Calculated properties

crystal, case, functional, remark, result
amorphous InZnO_x (In/Zn = 1/3), "O atom (bonded to 2 In and 2 Zn; 3.56 Å from the defect) at an O vacancy (charge 0; the missing O was bonded to 1 In and 3 Zn; nearest metals Zn at 1.7 Å, Zn at 1.8 Å, In at 2.0 Å, Zn at 2.4 Å and In at 3.3 Å)", LAK on r²SCAN geometries, such values missed their lab check; a learned potential made the glass, ¹⁷O quadrupolar coupling constant C_Q -1.02 MHz
InGaZnO4 in the amorphous state, "O atom (neighbours Ga at 1.87 Å (which has 4 O), Zn at 1.97 Å (4 O), Zn at 2.04 Å (4 O), Zn at 2.16 Å (3 O); 2.62 Å from the defect) at an O vacancy holding two H (charge 0; as two H on metals; the missing O was bonded to 3 In and 1 Zn; nearest metals In at 1.8 Å, Zn at 2.0 Å, In at 2.2 Å, In at 2.6 Å and Ga at 3.5 Å)", HSE06 on r²SCAN geometries, such values missed their lab check; a learned potential made the glass; includes a lasting rearrangement of the glass, ¹⁷O quadrupolar coupling constant C_Q -3.17 MHz; quadrupolar asymmetry parameter ηQ 0.76
Ga2O3 in the amorphous state, "O atom (bonded to 3 Ga; 3.53 Å from the defect) at an O vacancy (charge +2; the missing O was bonded to 3 Ga; nearest metals Ga at 2.1 Å, Ga at 2.4 Å, Ga at 3.0 Å, Ga at 3.2 Å and Ga at 3.5 Å)", HSE06 on r²SCAN geometries, such values missed their lab check; a learned potential made the glass; the structure isn't a minimum in HSE06; includes a lasting rearrangement of the glass, ¹⁷O quadrupolar coupling constant C_Q 6.97 MHz
"amorphous multicomponent oxide with In, Ga and Zn cations in a mole ratio of 10:1:1", "O atom (bonded to 3 In and 1 Zn at 2.03 to 2.17 Å), quenched sample no. 3, free of defects", LAK on r²SCAN geometries, such values missed their lab check; a learned potential made the glass, ¹⁷O quadrupolar coupling constant C_Q 2.69 MHz
"amorphous multicomponent oxide with In, Ga and Zn cations in a mole ratio of 1:1:2", "O atom (neighbours Zn at 1.95 Å (which has 4 O), Zn at 2.02 Å (4 O), In at 2.10 Å (6 O), In at 2.19 Å (4 O); 3.03 Å from the defect) at interstitial H (charge -1; as H on metal; nearest metals Zn at 1.7 Å, In at 1.9 Å, Zn at 2.7 Å, Ga at 2.9 Å and Zn at 3.4 Å)", HSE06 on r²SCAN geometries, such values missed their lab check; a learned potential made the glass; usually not the lowest form at this charge; includes a lasting rearrangement of the glass, ¹⁷O quadrupolar coupling constant C_Q 2.43 MHz; quadrupolar asymmetry parameter ηQ 0.71
amorphous In-Ga-Zn oxide (In:Ga:Zn = 1:2:1), "O atom (bonded to 2 Ga and 1 Zn; 3.48 Å from the defect) at interstitial H (charge -1; as a hydroxyl; nearest metals Zn at 2.3 Å, Zn at 2.4 Å, Ga at 2.5 Å, In at 2.7 Å and In at 3.0 Å)", DFT-r2SCAN, "such values missed their lab check; a learned potential made the glass; metals trap two of the electrons, and in HSE06 such forms are almost never as stable as charge +1", ¹⁷O quadrupolar coupling constant C_Q 5.27 MHz; quadrupolar asymmetry parameter ηQ 0.53
amorphous GaZnO_x (Ga/Zn = 1/2), "O atom (bonded to 1 Ga and 3 Zn; 3.01 Å from the defect) at an O vacancy (charge 0; the missing O was bonded to 1 Ga and 2 Zn; nearest metals Ga at 1.5 Å, Zn at 1.6 Å, Zn at 2.0 Å, Ga at 3.1 Å and Zn at 3.6 Å)", HSE06 on r²SCAN geometries, such values missed their lab check; a learned potential made the glass, ¹⁷O quadrupolar coupling constant C_Q -2.12 MHz
"amorphous multicomponent oxide with In, Ga and Zn cations in a mole ratio of 5:1:6", "O atom (bonded to 1 In, 1 Ga and 1 Zn; 3.03 Å from the defect) at interstitial H (charge +1; as a hydroxyl; nearest metals Zn at 2.4 Å, Zn at 2.4 Å, In at 2.5 Å, Zn at 2.8 Å and In at 2.9 Å)", HSE06 on r²SCAN geometries, such values missed their lab check; a learned potential made the glass, ¹⁷O quadrupolar coupling constant C_Q 5.11 MHz
"amorphous multicomponent oxide with In, Ga and Zn cations in a mole ratio of 4:2:3", "O atom (neighbours Ga at 1.87 Å (which has 4 O), In at 2.13 Å (4 O), In at 2.28 Å (6 O), In at 2.40 Å (6 O); H at 2.15 Å; 2.15 Å from the defect) at an O vacancy holding one H (charge -1; as H on metal; the missing O was bonded to 2 In and 2 Ga; nearest metals In at 1.5 Å, Zn at 1.7 Å, In at 2.3 Å, Ga at 2.8 Å and Ga at 3.7 Å)", DFT-r2SCAN, "such values missed their lab check; a learned potential made the glass; metals trap two of the electrons, and in HSE06 such forms are almost never as stable as charge +1", ¹⁷O quadrupolar coupling constant C_Q 3.40 MHz; quadrupolar asymmetry parameter ηQ 0.88
In2O3 in the amorphous state, "O atom (bonded to 3 In; to 4 In without the defect; 2.42 Å from the defect) at an O vacancy holding two H (charge 0; as two H on metals; the missing O was bonded to 4 In; nearest metals In at 1.8 Å, In at 2.4 Å, In at 2.5 Å, In at 3.1 Å and In at 3.7 Å)", DFT-r2SCAN, such values missed their lab check; a learned potential made the glass, ¹⁷O quadrupolar coupling constant C_Q 5.52 MHz; quadrupolar asymmetry parameter ηQ 0.30
"amorphous multicomponent oxide with In, Ga and Zn cations in a mole ratio of 3:1:2", "O atom (bonded to 3 In and 1 Zn; 2.78 Å from the defect) at interstitial H (charge -1; as H on metal; nearest metals In at 1.8 Å, Zn at 1.8 Å, In at 2.8 Å, Zn at 2.8 Å and Zn at 3.0 Å)", HSE06 on r²SCAN geometries, such values missed their lab check; a learned potential made the glass; usually not the lowest form at this charge; includes a lasting rearrangement of the glass, ¹⁷O quadrupolar coupling constant C_Q 3.77 MHz
"amorphous multicomponent oxide with In, Ga and Zn cations in a mole ratio of 2:1:1", "O atom (bonded to 2 In and 1 Ga; to 3 In and 1 Ga without the defect; 3.34 Å from the defect) at an O vacancy (charge 0; the missing O was bonded to 4 In; nearest metals In at 1.9 Å, In at 2.2 Å, In at 2.6 Å, In at 2.7 Å and Zn at 3.2 Å)", HSE06 on r²SCAN geometries, such values missed their lab check; a learned potential made the glass, ¹⁷O quadrupolar coupling constant C_Q 5.97 MHz
amorphous Ga-Zn oxide (Ga:Zn = 1:5), "O atom (bonded to 2 Ga and 1 Zn; 2.90 Å from the defect) at an O vacancy holding one H (charge +1; as H on metal; the missing O was bonded to 2 Ga and 1 Zn; nearest metals Ga at 1.7 Å, Zn at 1.8 Å, Ga at 3.0 Å, Zn at 3.5 Å and Zn at 3.5 Å)", LAK on r²SCAN geometries, such values missed their lab check; a learned potential made the glass; includes a lasting rearrangement of the glass, ¹⁷O quadrupolar coupling constant C_Q 4.58 MHz
amorphous In-Ga-Zn oxide (In:Ga:Zn = 1:3:2), "O atom (bonded to 2 Ga and 2 Zn; to 1 In and 2 Zn without the defect; 2.82 Å from the defect) at interstitial H (charge -1; as H on metal; nearest metals In at 1.8 Å, Zn at 2.2 Å, Zn at 2.9 Å, Zn at 2.9 Å and Ga at 3.1 Å)", LAK on r²SCAN geometries, such values missed their lab check; a learned potential made the glass; usually not the lowest form at this charge; includes a lasting rearrangement of the glass, ¹⁷O quadrupolar coupling constant C_Q -2.54 MHz
"amorphous multicomponent oxide with In, Ga and Zn cations in a mole ratio of 2:1:3", "O atom (bonded to 2 In, 1 Ga and 1 Zn; 3.19 Å from the defect) at interstitial H (charge -1; as a hydroxyl; nearest metals Zn at 2.4 Å, Zn at 2.5 Å, In at 2.6 Å, In at 2.6 Å and In at 2.7 Å)", LAK on r²SCAN geometries, "such values missed their lab check; a learned potential made the glass; metals trap two of the electrons, and in HSE06 such forms are almost never as stable as charge +1; includes a lasting rearrangement of the glass", ¹⁷O quadrupolar coupling constant C_Q 2.33 MHz
"amorphous multicomponent oxide with In, Ga and Zn cations in a mole ratio of 2:3:1", "O atom (bonded to 3 In; 3.33 Å from the defect) at an O vacancy holding two H (charge 0; as two H on metals; the missing O was bonded to 2 In, 1 Ga and 1 Zn; nearest metals In at 1.8 Å, Ga at 2.1 Å, Zn at 2.4 Å, In at 2.4 Å and In at 3.4 Å)", HSE06 on r²SCAN geometries, such values missed their lab check; a learned potential made the glass, ¹⁷O quadrupolar coupling constant C_Q 4.37 MHz
amorphous InGaO_x (In/Ga = 1/1), "O atom (bonded to 1 In and 2 Ga; 2.76 Å from the defect) at interstitial H (charge -1; as H on metal; nearest metals Ga at 1.5 Å, In at 1.9 Å, In at 3.1 Å, Ga at 3.2 Å and Ga at 3.2 Å)", DFT-r2SCAN, such values missed their lab check; a learned potential made the glass; usually not the lowest form at this charge, ¹⁷O quadrupolar coupling constant C_Q 4.80 MHz; quadrupolar asymmetry parameter ηQ 0.43
"amorphous multicomponent oxide with In, Ga and Zn cations in a mole ratio of 5:1:3", "O atom (bonded to 1 In, 1 Ga and 2 Zn; 3.98 Å from the defect) at interstitial H (charge -1; as a hydroxyl; nearest metals Zn at 2.4 Å, Ga at 2.5 Å, In at 2.6 Å, In at 2.7 Å and In at 2.8 Å)", LAK on r²SCAN geometries, "such values missed their lab check; a learned potential made the glass; metals trap two of the electrons, and in HSE06 such forms are almost never as stable as charge +1", ¹⁷O quadrupolar coupling constant C_Q 3.05 MHz
amorphous In-Ga-Zn oxide (In:Ga:Zn = 3:2:1), "O atom (bonded to 2 In and 1 Ga at 1.96 to 2.09 Å), defect-free, quenched sample 1", r²SCAN with semicore states, such values missed their lab check; a learned potential made the glass, ¹⁷O quadrupolar coupling constant C_Q 4.85 MHz
amorphous InGaO_x (In/Ga = 3/1), "O atom (bonded to 2 In and 1 Ga; 3.33 Å from the defect) at an O vacancy (charge 0; the missing O was bonded to 2 In and 2 Ga; nearest metals Ga at 1.8 Å, In at 1.9 Å, Ga at 2.2 Å, In at 2.7 Å and Ga at 3.3 Å)", HSE06 on r²SCAN geometries, such values missed their lab check; a learned potential made the glass; it may ionize in a larger cell, ¹⁷O quadrupolar coupling constant C_Q 6.19 MHz